{"formula": "Si(100)-(2×1), with one OH and one H on each dimer, and every OH on the same side of the row, after replacing 2.5 OH per nm² by Cl", "case": "removal of one surface atom as SiCl2(g), 1.18 nm² cell", "xc": "r2SCAN+rVV10", "remark": "not checked against measurements; an upper bound", "removal energy (at the easiest site found, with any ligands taken from the surface) [eV]": 5.69}
{"formula": "Br-covered Cu(110) at a coverage of 16.7 Br atoms/nm², starting from the clean surface", "case": "removal of one surface atom as CuBr2(g), 0.72 nm² cell", "xc": "RPBE//r2SCAN+rVV10", "remark": "not checked against measurements; a rebuilt layer, which a real surface needn't reach; an upper bound; r2SCAN+rVV10's magnetism here may be an artefact", "removal energy (at the easiest site found, with any ligands taken from the surface) [eV]": 0.31}
{"formula": "initially bare a-HfO₂ with 7.5 HCl adsorbed per nm²", "case": "removal of one surface atom as H2O(g), 1.20 nm² cell", "xc": "RPBE//r2SCAN+rVV10", "remark": "not checked against measurements; a rebuilt layer, which a real surface needn't reach; an upper bound; one patch of a glass that a learned potential made", "removal energy (at the easiest site found, with any ligands taken from the surface) [eV]": 0.23}
{"formula": "Si₀.₅Ge₀.₅(100)-(2×1), with one H on each dimer atom, after adsorbing 1.6 HF per nm²", "case": "removal of one surface atom as SiF2(g), 1.23 nm² cell", "xc": "RPBE//r2SCAN+rVV10", "remark": "not checked against measurements; a rebuilt layer, which a real surface needn't reach; an upper bound; one random arrangement of the alloy", "removal energy (at the easiest site found, with any ligands taken from the surface) [eV]": 2.02}
{"formula": "initially bare Al(100), after adsorbing 3.1 Cl per nm²", "case": "removal of one surface atom as AlCl(g), 1.27 nm² cell", "xc": "rev-vdW-DF2//r2SCAN+rVV10", "remark": "not checked against measurements; a rebuilt layer, which a real surface needn't reach; an upper bound", "removal energy (at the easiest site found, with any ligands taken from the surface) [eV]": 1.84}
{"formula": "F adsorbed on clean InP(110), coverage 16.3 nm⁻²", "case": "removal of one surface atom as InF3(g), 1.47 nm² cell", "xc": "rev-vdW-DF2//r2SCAN+rVV10", "remark": "not checked against measurements; a rebuilt layer, which a real surface needn't reach; an upper bound", "removal energy (at the easiest site found, with any ligands taken from the surface) [eV]": 3.05}
{"formula": "(101̄0) surface of wurtzite ZnO with 6.0 HCl per nm² adsorbed on the bare surface", "case": "removal of one surface atom as ZnCl2(g), 1.34 nm² cell", "xc": "rev-vdW-DF2//r2SCAN+rVV10", "remark": "not checked against measurements; an upper bound", "removal energy (at the easiest site found, with any ligands taken from the surface) [eV]": 1.89}
{"formula": "initially bare a-Al₂O₃ with 14.4 HF adsorbed per nm²", "case": "removal of one surface atom as AlF3(g), 1.11 nm² cell", "xc": "HSE06//r2SCAN+rVV10", "remark": "not checked against measurements; a rebuilt layer, which a real surface needn't reach; an upper bound; one patch of a glass that a learned potential made; the slab may be too thin", "removal energy (at the easiest site found, with any ligands taken from the surface) [eV]": 2.53}